formula  space group  theory  remark  mean electron mass [m_e]
GaAlSe$_{3}$  Cc  WC  doubtful  0.23
Al$_{2}$InP$_{2}$As  I-4m2  DFT-r2SCAN  doubtful  0.34
CaSr$_{2}$Ba$_{3}$Si$_{2}$Cl$_{4}$  C2  DFT-HSE06  doubtful  0.47
Bi$_{4}$Se$_{3}$STe$_{2}$  Pm  HSE06+D3(BJ)  -  0.15
Mg$_{5}$STe$_{4}$  I-4m2  PBEsol+D3(BJ)  -  0.20
magnesium boron nitride (Mg$_{3}$BN$_{3}$)  P4/mmm  DFT (LDA)  doubtful: the gap is so narrow that the bands may be inverted  0.27
IrNaSe$_{2}$  R-3m  HLE17  -  0.36
LaGe$_{2}$NbO$_{8}$  I-4m2  DFT-r2SCAN  doubtful  2.80